Simulation summary

Task: estimate the rev-vdW-DF2 result for a sheet of B2CTe (space group P3m1) (1 layer) (remark: doubtful).
Answer: work function 3.28 eV